{"formula": "stannite Cu2HgGeS4", "xc": "PET-OMat-S (machine-learned potential)", "heat of formation [eV/atom]": -0.3}
{"formula": "MgSnAsSb", "sg": "R3m", "xc": "revTPSS", "remark": "doubtful: it includes the strain energy of another functional's geometry", "heat of formation [eV/atom]": -0.2}
{"formula": "TiO2", "sg": "Pnma", "xc": "r²SCAN", "heat of formation [eV/atom]": -3.3, "expt.": "TiO2 (phase not stated): formation enthalpy = -218 kcal/mol, or -3.151 eV/atom (291 K, crystalline)"}
{"formula": "CsNbO3", "sg": "P4mm", "xc": "HSE06", "heat of formation [eV/atom]": -2.6}
{"formula": "ordered In0.5Ga0.5S", "sg": "Ima2", "xc": "r²SCAN", "heat of formation [eV/atom]": -0.7}
{"formula": "CsKCdO2", "sg": "C2/m", "xc": "HSE06", "remark": "doubtful: it includes the strain energy of another functional's geometry", "heat of formation [eV/atom]": -1.0}
{"formula": "MgScCu2", "sg": "P4/mmm", "xc": "vdW-DF3-opt2", "heat of formation [eV/atom]": -0.2}
{"formula": "KNaCdSn", "sg": "F-43m", "xc": "HSE06", "remark": "doubtful: it includes the strain energy of another functional's geometry", "heat of formation [eV/atom]": -0.1}